amorphous form of InGaZnO4, O atom (bonded to 4 In; 2.92 Å from the defect) at an O vacancy holding two H (charge 0; as two H on metals; the missing O was bonded to 3 In and 1 Zn; nearest metals In at 2.1 Å, In at 2.3 Å, Zn at 2.3 Å, In at 2.4 Å and Zn at 2.9 Å) / r2SCAN (remark: such values missed their lab check; a learned potential made the glass; includes a lasting rearrangement of the glass) / quadrupole coupling C_Q of ¹⁷O: 2.48 MHz / field-gradient asymmetry η: 0.69
SiHF2(ads) → SiF2(ads) + H(ads) on the Mo(111) surface / RPBE//rev-vdW-DF2 / activation barrier from the adsorbed reactant: 0.29 eV
dissociative ionization of gaseous GeH(NH2)2 into Ge(NH2)2 + H⁺ + 2 e⁻ by electron impact / B2GP-PLYP-D3(BJ)//ωB97X-D3(BJ) (remark: not checked against measurements) / thermochemical threshold energy at 0 K: 14.69 eV
orthorhombic Pca2_1 Hf0.5Zr0.5O2:La (6.25% of cation sites) with compensating vacancies on 1.56% and additional uncompensated vacancies on 3.12% of the O sites, fully relaxed, one Hf15Zr15La2O61 special quasirandom structure (SQS), single-domain, x_1 along the long axis and x_3 along P, with P referenced to fluorite / HSE06 (remark: not checked against measurements) / elastic constant C11: 329 GPa / elastic constant C22: 367 GPa / elastic constant C33: 358 GPa / elastic constant C23: 121 GPa / elastic constant C13: 99 GPa / elastic constant C12: 129 GPa